DFT results

Compound, Symmetry, Case, Functional, Remark, Result
orthorhombic Y2Ir3PtSi4, C222, "Sn_{Si} (site 3 of 3), 1 in 12", TM, doubtful: it includes the strain energy of another functional's geometry, substitution energy 1.5 eV
Fe5Sb3As, Imm2, -, DFT (r2SCAN), -, density 7.937 g/cm³; mean distance to the nearest neighbour 2.505 Å; lattice constant a 4.134 Å; lattice constant b 10.24 Å; lattice constant c 7.111 Å; mean distance from Sb to its 7 nearest neighbours 2.689 Å
orthorhombic TiVO4(110) slab, C2221, 4.6 Å film, r2SCAN+D3(BJ), -, electron affinity 5.3 eV
cubic WCr4Ga, F-43m, -, hybrid DFT (HSE06), -, density of states within about 0.4 eV of the Fermi level 0.387 states/eV per atom